Calculated properties

1. KNiO2 (space group C2/m): r2SCAN+U decomposition energy (negative if stable) 1 meV/atom
2. Pr2AuSb4 (space group P-4m2): PBEsol (remark: 4f moments left out) magnetic moment per atom 0.00 μ_B/atom
3. hexagonal PbRhEr (space group #189): PBE (remark: 4f moments left out) magnetic moment per atom 0.00 μ_B/atom
4. tetragonal K6Po2Te (space group #139): PBEsol, quasi-harmonic to first order direction-averaged linear CTE at room temperature from PBEsol 28.5 ×10⁻⁶ K⁻¹, average Grüneisen parameter at room temperature (PBEsol) 1.26, thermal pressure coefficient αK_T at room temperature (PBEsol) 1.11 MPa/K
5. tetragonal AlSr3O4F (space group #140): r2SCAN density ρ 4.87 g cm⁻³, decomposition energy (negative if stable) -30 meV/atom, cohesive energy 5.71 eV/atom
6. tetragonal Pd2BaP4 (space group #139): r2SCAN formation energy -0.76 eV/atom
7. monoclinic TiCoNaO4 (space group #11): r2SCAN+U density ρ 4.02 g cm⁻³, decomposition energy (negative if stable) 40 meV/atom
8. monoclinic OsN2F3 (space group #15): r2SCAN magnetic moment per atom 0.00 μ_B/atom
9. cubic CaPoF6 (space group #225): HSE06 volume 21.3 Å^3/atom
10. monoclinic RhZnLa2O6 (space group #14): PBE formation energy -2.23 eV/atom
11. orthorhombic CdKP (space group #62): HSEsol calculated minimum direct energy gap 1.05 eV, density ρ 4.37 g cm⁻³, decomposition energy (negative if stable) 30 meV/atom
12. orthorhombic CoK2O3 (space group #44): r2SCAN+U density ρ 2.91 g cm⁻³, decomposition energy (negative if stable) 122 meV/atom